First-principles data

compound, symmetry, method, plasma frequency [eV], rms Fermi velocity [×10⁵ m/s], resistivity times mean free path [×10⁻¹⁶ Ω m²], lowest plasma frequency [eV], highest plasma frequency [eV], resistivity times mean free path along best axis [×10⁻¹⁶ Ω m²]
Sr6MgPd, Amm2, r²SCAN, 2.12, 3.27, 38.2, 1.88, 2.34, 32.2
CuMnS₂, P-4m2, r²SCAN, 3.54, 4.65, 20.0, 3.12, 3.73, 17.9